DFT results

Crystal & Space group & Functional & Result \\
\hline
Sr3Zn4Al2(401) & C2/m & r2SCAN & γ_surf 0.76 J/m^2 \\
BiGa2Te4 & P4/nnc & Boltzmann equation in r2SCAN+rVV10 & fraction of the phonon thermal conductivity carried by interband tunneling at room temperature (r2SCAN BTE) 5.16 %; ratio of maximum to minimum directional lattice thermal conductivity at room temperature from the Boltzmann transport equation with the r2SCAN functional 1.85; lowest directional κL at room temperature (r2SCAN, phonon BTE) 1.39 W m⁻¹ K⁻¹; mean relative phonon linewidth at room temperature (BTE, r2SCAN) 1.22 %; r2SCAN BTE lattice thermal conductivity at room temperature, averaged over x, y and z 1.79 W m⁻¹ K⁻¹; mean phonon thermal conductivity κph at room temperature and 20 nm grain size calculated using r2SCAN with van der Waals corrections 0.670 W m⁻¹ K⁻¹ \\
Mg2HgCdS4 & I-42m & G0W0 with spin-orbit coupling & theoretical E_gap 3.06 eV \\
Ca2TaMoO6 & P21/m & r2SCAN+U & mean atomic volume 12.3 Å^3/atom \\